DFT results

Task: estimate the ωB97M-V/SMD//B3LYP-D4 with no outer waters result for aqueous [VOF2(H2O)3] (distorted octahedral, doublet).
Answer: Wiberg bond index (WBI) between V and F 0.51, V–oxo Wiberg bond index 2.02, minimum vanadium–water Wiberg bond index 0.12 and max. WBI(V–OH2) 0.31

Q: What does ωB97M-V/SMD//B3LYP-D4 with no outer waters give for [VF(OH)(H2O)4]⁺ in aqueous solution (octahedral structure, 2S + 1 = 3)?
A: The Wiberg bond index (WBI) between V and F is 0.60, the WBI(V–OH) is 0.84, the minimum vanadium–water Wiberg bond index is 0.25 and the max. WBI(V–OH2) is 0.29.